First-principles data

| Crystal | Symmetry | System | experiment | Functional | Heat of formation [eV per atom] |
|---|---|---|---|---|---|
| orthorhombic TaV2B4 | Immm, no. 71 | - | - | GGA-PBE | -0.80 |
| monoclinic CaAl2SiO6 | P2_1/c, no. 14 | - | CaAl2SiO6 (pyroxene, C2/c): formation enthalpy -3293.2 kJ/mol (298 K) | r²SCAN | -3.29 |
| orthorhombic YTiO3 | - | - | - | r²SCAN | -3.53 |
| tetragonal RbFe2N2 | I4/mmm, no. 139 | - | - | r²SCAN | -0.14 |
| orthorhombic SrNbO2N | I2_12_12_1, no. 24 | - | - | r2SCANh | -2.54 |
| MoTeSe | R3m | - | - | r2SCAN+rVV10 | -0.50 |
| orthorhombic Cs8Cu7Br16 | Immm, no. 71 | - | - | r²SCAN | -1.23 |
| tetragonal NaCl | I4/mcm, no. 140 | - | NaCl (phase not stated): formation enthalpy -411.2 kJ/mol, or -2.131 eV/atom (standard enthalpy) | r²SCAN | -2.02 |
| TaVRu2 | P4/mmm | - | - | GGA-PBE | -0.28 |
| tetragonal VO(PO4) | P4/nmm, no. 129 | - | VO(PO4) (phase not stated): formation enthalpy -1658.5 kJ/mol, or -2.4556 eV/atom (298 K) | r2SCAN+U | -2.38 |
| AlTaO4 | I41md | - | - | GGA-PBE | -2.87 |
| rhombohedral TbMg7 | R-3m, no. 166 | spin-paired calculation | - | GGA-PBE | -0.02 |